Computed values

| crystal | space group | system | method | remark | result |
|---|---|---|---|---|---|
| ordered Mo2Si0.25Ge0.75 | P422, No. 89 | - | DFT-HSE06 | - | V/N 14.9 A^3/atom |
| K2NaBi | P63/mmc | -3% biaxial strain in the (0001) plane, other dimensions held | MACE-MPA-0 (machine-learned potential) | - | elastic strain energy 9.308 meV per atom; mean in-plane stress σ∥ (positive = tensile) -1.266 GPa |
| Bi2Sc2AlN5 | R3m | - | DFT-PBEsol | - | theoretical energy gap 0.00 eV |
| YPt2Al3 | P6/mmm, No. 191 | - | DFT-HSE06 | - | ΔEf -1.16 eV/atom |
| ordered Ga0.2Al0.8P | I-4m2, No. 119 | - | DFT (LDA) | doubtful | CBM effective mass 0.32 m₀ |
| Mg2CdO3 | P-3m1, No. 164 | - | PET-MAD-S 1.6 (machine-learned potential) | - | V/N 10.5 A^3/atom |
| AgCd | P4/mmm, No. 123 | - | HSE03+SOC | - | density of electronic states g(E) within roughly 0.2 eV on either side of the Fermi level 0.237 states/eV per atom; average Fermi velocity 16.43 10⁵ m/s |
| MgZn2O3 | P3m1, No. 156 | - | DFT-PBEsol | - | V/N 11.9 A^3/atom |
| MgHfO3 | R-3, No. 148 | lattice fixed to that of CdHfO3 | DFT-r2SCAN | - | lowest ω_opt(Γ) (< 0 if imaginary) 92.95 1/cm; direction-averaged optical dielectric constant 3.665; long-wavelength index of refraction (isotropic average) 1.914; double refraction (ne − no) -0.130 |
| CaSnO2 | Pmmn | - | SevenNet-0 (machine-learned potential) | - | isotropic shear modulus μ (Hill approximation) 12.60 GPa; Hill Young's modulus EH 33.03 GPa; Poisson's ratio from the Hill-averaged bulk and shear moduli 0.310; polycrystalline longitudinal sound velocity 3.426 km s⁻¹; isotropic aggregate VS 1.797 km s⁻¹; θD from the mean sound velocity 219.4 K |
| alpha-TiPd | - | ε_biax = +2.4% in the (100) plane, all other strains zero | BEEF-vdW | - | theoretical energy gap 0.00 eV |
| AlGa2NAs2 | Imm2, No. 44 | +2.25% axial strain in the [100] direction | DFT-HSE06 | - | theoretical minimum direct band gap 0.483 eV |